Computed values

Formula; Space group; Case; Functional; Result
ordered Ge0.5Si0.5O2; Fmmm, No. 69; at 8 gigapascals; DFT (PBEsol); mean electron effective mass 0.57 electron masses
B2 MgAu; Pm-3m; -; r2SCAN+rVV10; "density of states within about 0.2 eV of the Fermi level 0.256 states/eV per atom; mean Fermi velocity 13.66 10⁵ m/s; shear modulus (Hill average) 34.98 GPa; Young's modulus (Hill average) 93.65 GPa; elastic constant C11 117.5 GPa; elastic constant C12 86.27 GPa"